First-principles data

## Fr2LiPd3F12 in R-3m
r2SCAN results
net moment: 0.06 μB per atom

## KEu2Cd2Sb3 in Pnma
r2SCAN+rVV10 results
net moment: 1.75 μB per atom

## Cu2ZnF6 in Pnnm
r2SCAN+U results
net moment: 0.00 μB per atom

## β-USi2 in P6/mmm
r2SCAN results
net moment: 0.00 μB per atom

## Eu2BiH in P4/nmm
r2SCAN+rVV10 results
net moment: 3.50 μB per atom

## Gd2SnH2 in I4/mmm
r2SCAN results
net moment: 0.00 μB per atom

## ScTaCo4 in F-43m
r2SCAN results
net moment: 0.71 μB per atom

## Ca2FeWO6 in P-1
r2SCAN+U results
net moment: 0.00 μB per atom

## SrMn2Al9 in P6/mmm
r2SCAN results
net moment: 0.30 μB per atom

## Np2O4F in C2/m
r2SCAN+U results
net moment: 0.00 μB per atom

## MgNpCl6 in R-3
r2SCAN+rVV10 results
net moment: 0.38 μB per atom

## K3CeY2Se6 in C2/m
r2SCAN+rVV10 results
net moment: 0.08 μB per atom